Calculated properties

1. low-density amorphous InGaZnO$_4$ (4.75 g/cm³), Zn atom (bonded to 4 O; 3.55 Å from the defect) at interstitial H (charge +1; as a hydroxyl; nearest metals Zn at 2.4 Å, In at 2.5 Å, Zn at 2.8 Å, Zn at 2.9 Å and Ga at 3.2 Å): LAK on r2SCAN geometries (remark: such values missed their lab check; a learned potential made the glass; includes a lasting rearrangement of the glass) zinc-67 quadrupolar coupling C_Q 38.1 MHz